{"formula": "solid Ce(C13H32N3Si2)(hmds)2 (C13H32N3Si2 has SMILES CC(C)N=C([N-]C(C)C)N([Si](C)(C)C)[Si](C)(C)C)", "case": "P21/c molecular crystal with 4 formula units in the primitive unit cell", "xc": "rev-vdW-DF2", "⟨Ce–N⟩ [Å]": 2.434, "smallest intermolecular C–H separation [Å]": 2.74, "shortest intermolecular H···H distance [Å]": 2.21, "shortest intermolecular C···C distance [Å]": 3.67}